Crystal	Symmetry	lab value	Theory	E_form [eV atom⁻¹]
elpasolite Cs2NaBiF6	Fm-3m	-	r2SCAN	-2.86
AgPS3	C2/m	-	r²SCAN+D4	-0.24
Fe2O3·H2O	P2/c	Fe2O3(H2O) (phase not stated): formation enthalpy -267.2 kcal/mol (298 K)	r²SCAN+U+rVV10	-1.41
NaPd2H4	I4_1/a	-	r2SCAN	-0.21
CsVTeO6	Imma	-	r2SCAN	-1.86
NbCoPt2	I4/mmm	-	r²SCAN+rVV10	-0.55
Sr3LaCo2O8	Amm2	-	r²SCAN+U	-2.51
fluorite-type PtIn2	-	-	PBE	-0.47
TlAgF6	P2_1/c	-	r2SCAN	-1.54
Mn4H9	R-3m	-	r2SCAN	0.08
Ca2CuFeO3S	P4/nmm	-	r2SCAN	-2.11
lithium metaborate	P4_12_12	LiBO2 (P21/c): formation enthalpy -1017.9 kJ/mol	r2SCAN	-2.55
Ni2CrO5	I4_1/amd	-	r²SCAN+U	-1.41
Ta3Ir2Si3	Cmcm	-	PBE	-0.67
rhombohedral calcium uranate	-	formation enthalpy -1998.3 kJ/mol, or -3.4518 eV/atom (298 K)	r2SCAN	-3.48
Ca2Bi2Se2S3	R-3m	-	r2SCAN	-1.32
CsCl-type PuRu	-	-	PBE	-0.12
RbV2F6	Imma	-	r²SCAN+U	-3.16
NaLiMn2Cl6	Pmn2_1	-	r2SCAN	-1.78
Mn2Cu	I4/mmm	-	r2SCAN	-0.12
CuGaSi2P4	I-42m	-	r²SCAN+rVV10	-0.32
Pd2B	Pnma	-	r2SCAN	-0.15
CeNiSi2	Cmcm	-	r2SCAN	-0.84
tetragonal barium tetrafluorostannate	-	-	r2SCAN	-3.34
Li2Au2Si	C2/m	-	r2SCAN	-0.44
Cu(OH)F	Pna21	-	r2SCAN	-1.28
CaMgSi2N4	Pc	-	r2SCAN	-1.37
BiMgO2I	P4mm	-	PBE	-1.58
ordered Cs0.5Li0.5F	C2/c	-	r2SCAN	-3.03
Ni2ZnSi	P2_1	-	r2SCAN	-0.39
TiVMo2O6	R3	-	r²SCAN+U+rVV10	-2.41
YTiO3	R3c	-	r2SCAN	-3.48